First-principles data

formula  space group  case  functional  remark  result
Mg2HgCdSe4  I-42m  gap: HSE06, wavelength: 589, thickness: 500  r²SCAN with spin-orbit coupling, by independent particles and with the shift to HSE06's gap, at long wavelengths  -  long-wavelength refractive index (IPA + SOC) 2.39; static birefringence Δn (IPA, with SOC) 0.007
Ti2SiO6  #162  -  B3LYP  without LO-TO splitting  ω_max(Γ) 783 1/cm